Simulation summary

Formula; Symmetry; Method; Result
Ba3Al2Se6; C2/c; r2SCAN+rVV10; E(VB) − E(VB−1) 0.15 eV
MnAu4Al; C2/m; DFT-r2SCAN; "electron occupation of the 3d subshell per manganese atom 5.5; centroid of the occupied Mn 3d PDOS (EF = 0) -3.44 eV; electron occupation of the 5d subshell per gold atom 9.7; centroid of the occupied Au 5d PDOS (EF = 0) -5.08 eV; electron occupation of the 3p subshell per aluminum atom 2.5; centroid of the occupied Al 3p PDOS (EF = 0) -4.71 eV"
TlCeH2Br8; P-1; r2SCAN+rVV10; "nearest-neighbour bond length d(H–Br) 1.48 Å; nearest-neighbour bond length d(Ce–Br) 2.76 Å; nearest-neighbour bond length d(Tl–Br) 2.91 Å"
BiSn4Se5; I4; r2SCAN+rVV10; "mean Bader charge on bismuth atoms 0.85 e; mean Bader charge on tin atoms 0.88 e; mean Bader charge on selenium atoms -0.88 e"